Simulation summary

| compound | space group | functional | remark | mixing enthalpy with respect to R3m Cd2Zn3S2Te3 and R3m Cd2Zn3Se2Te3 [meV/atom] |
|---|---|---|---|---|
| Cd4Zn6SeS3Te6 | Cm | DFT-HSE06 | doubtful: it includes the strain energy of another functional's geometry | -4.840 |